Calculated properties

DFT-PBE run on Ta2Co(101) in I4/mcm, No. 140, slab thickness = 3.9 Å finished: DOS within ~0.2 eV of EF = 1.326 states/eV per atom
DFT (LDA) run on HfTaSi(110) in Fmmm, No. 69, slab thickness = 6.7 Å finished: DOS within ~0.2 eV of EF = 1.016 states/eV per atom
DFT-PBEsol run on TiCoNi2Al2(010) in Amm2, No. 38, slab thickness = 4.0 Å finished: DOS within ~0.2 eV of EF = 0.737 states/eV per atom
DFT-PBEsol run on GaSb in I-4m2, (100) surface, 8.3 Å film finished: DOS within ~0.2 eV of EF = 0.378 states/eV per atom